First-principles data

formula; symmetry; method; result
Cs2Cu2MgZnTe4; C222; HSEsol; total magnetic moment per atom 0.00 μB/atom
(1 1 0)-oriented ordered Ga0.5Al0.5Sb surface; I-42d; r2SCAN+rVV10; valence band maximum below the vacuum level 4.90 eV
InGa5Se4S2; Cm; r2SCAN+rVV10; "rigidity modulus 17 GPa; modulus of elasticity in tension 42 GPa"
(1 0 -2)-oriented Sm3ReO8 surface; P2_1/c; r2SCAN meta-GGA; surface energy 0.88 J/m²
Ho2MgHfO6; P21/c; r2SCAN meta-GGA; "rigidity modulus 84.3 GPa; modulus of elasticity in tension 216 GPa"
Na3Ru4O12; P1; r2SCAN meta-GGA; "rigidity modulus 27 GPa; modulus of elasticity in tension 71 GPa"
MgBeF4; I4_1/a; HSE06 hybrid DFT; theoretical band gap 10.15 eV
K7NaSn8O12; R32; HSE06 hybrid DFT; volume 21.1 A^3/atom